Simulation summary

Compound	Space group	Functional	Result
BaNbF6	C2/m	DFT-HSE06	calculated VBM–CBM gap 2.27 eV
GdOs2B2	Fddd	DFT-r2SCAN	Fermi-level DOS including spin-orbit effects 0.30 per eV per atom
PtCu2Ag	Cmmm	DFT-r2SCAN	cell volume per atom 13.8 A^3/atom
Pb3TiO5	P21	GW (G0W0@r²SCAN)	calculated VBM–CBM gap 4.06 eV
PbZr3O7	P21/m	DFT-r2SCAN	electron effective mass m* 1.30 m₀
Ba2SeF2	Fddd	r²SCAN+rVV10	B/G 2.66; speed of longitudinal sound waves 3.85 km s⁻¹; transverse wave speed cT 1.93 km s⁻¹; mean acoustic wave velocity 2.16 km s⁻¹; Debye temperature θD 217 K; minimum phonon thermal conductivity 0.49 W/mK
ordered Zr0.125Ti0.875N	Fm-3m	DFT-r2SCAN	R at λ = 450 nm 18 %; R at λ = 550 nm 73 %; R at λ = 633 nm 87 %; R at λ = 650 nm 88 %
ScIn	P4/mmm	DFT-r2SCAN	incompressibility 72 GPa
Pt5Cu	C2/m	DFT-r2SCAN	average Bader charge of Pt -0.09 e; average Bader charge of Cu 0.45 e
Mg2PdZn	Cmcm	DFT-r2SCAN	Im ε_inter at ħω = 0.5 eV 79; Im ε_inter at ħω = 0.75 eV 41; Im ε_inter at ħω = 1 eV 28; Im ε_inter at ħω = 1.25 eV 26; Im ε_inter at ħω = 1.5 eV 27; Im ε_inter at ħω = 2 eV 14
LaPdAlSi2	I-4m2	DFT-r2SCAN	unscreened Drude ħω_p 2.69 eV; smallest eigenvalue of the unscreened plasma frequency tensor 2.57 eV; lowest volume plasmon energy Ep 15.30 eV; solar energy absorption of an opaque layer 46 %; luminous transmittance T_lum for a 10 nm thin film 25 %; width of the energy range where the principal components of Re ε differ in sign 0.00 eV
Pt5GeSb	P4/mmm	DFT-r2SCAN	unscreened Drude ħω_p 3.49 eV; smallest eigenvalue of the unscreened plasma frequency tensor 3.13 eV; lowest volume plasmon energy Ep 21.66 eV; solar energy absorption of an opaque layer 41 %; luminous transmittance T_lum for a 10 nm thin film 13 %; width of the energy range where the principal components of Re ε differ in sign 0.00 eV